Computed values

saddle point for the gas-phase MoOClI3 + HI → MoOI4 + HCl protonolysis reaction, singlet reaction channel
functional: ωB97X-D3(BJ)
d(H–Cl) of the forming bond: 1.88 Å
Mayer's bond order for the nascent hydrogen-chlorine bond: 0.19